PBE0-D3(BJ) on r2SCAN+rVV10 geometries predicts that the reaction Si-O + H2 → Si-H + H-O of one molecule with one Si-O bond in amorphous SiO2 with one OH group per six Si atoms (Si36O75H6 model) (attack on Si bonded to 4 O, cleaving one typical 1.61 Å bond to O that bridges 2 Si at 134°) (remark: the glass is a bond-switching model) has a computed zone-centre energy gap of the cell prior to the molecule's arrival of 8.18 eV, a computed Γ-point band gap of the supercell in the pre-reaction complex of 8.14 eV, a computed gamma-point energy gap of the simulation cell at the TS geometry of 7.23 eV and a computed product-state energy gap of the cell at the Gamma point of 7.99 eV.
optB88-vdW//rev-vdW-DF2 predicts that Si2H6* dissociation to 2 SiH3* on the Si termination of NiSi2(111) (remark: the same calculation in rev-vdW-DF2 missed its lab check; a lower path, on which other bonds change too, may exist) has an intrinsic activation energy of the surface step, from the adsorbed reactant of 0.92 eV and a TS energy vs. gas-phase reactant of 0.49 eV.